Simulation summary

WIr2Al (space group P4/mmm), (110) surface, 8.0 Å film by HSE12s+SOC => computed band gap 0.0 eV
Ir₂LaGeSi (space group I4mm) by DFT-PBEsol => computed band gap 0.0 eV
Hf3SnSe6Te2 (space group Cm) by HSE06+D3(BJ) => computed band gap 0.0 eV
AlRu₂Sc₃(110) surface (space group P4/mmm), d_slab = 4.6 Å by DFT-PBEsol => computed band gap 0.0 eV
RhKF₆(112̄0) surface (space group R3̄m), d_slab = 7.5 Å by TASK => computed band gap 0.0 eV
AlNiCoRu, thin (100)-oriented layer, ≈7-Å-thick layer by DFT-HSE06 => computed band gap 0.0 eV
Cu₂BaP₂(100) surface (space group P4/nmm), d_slab = 6.3 Å by DFT-HSE06 => computed band gap 0.0 eV
Mo₁₃NbTa₂ (space group P4/mmm) by DFT-r2SCAN => computed band gap 0.0 eV